Computed values

We ran r2SCAN on H|Ge2Si2|CN at −1% strain with 14.5×10¹² holes per cm² and found that its Stark-effect gap shift ΔE_g is 119 meV.
When H|Si3|Br at −1.9% strain with 5×10¹² electrons per cm² is calculated with LDA (rigid bands), the Stark-effect gap shift ΔE_g is -54 meV.